Calculated properties

[hybrid DFT (HSE06)] interstitial O in amorphous InGaZnO4 of low density (4.75 g/cm³), at a site where it rests at charge 0 as a peroxide ion, with O bonded to Zn at 1.92 Å, In at 2.20 Å, and O bonded to In at 2.14 Å, In at 2.31 Å (remark: a learned potential made the glass; not checked against measurements, and a related check on crystals missed; the RPA puts such levels lower in energy; one site in one model; includes a lasting rearrangement of the glass): (0/-2) thermodynamic transition level below the conduction band edge = 0.75 eV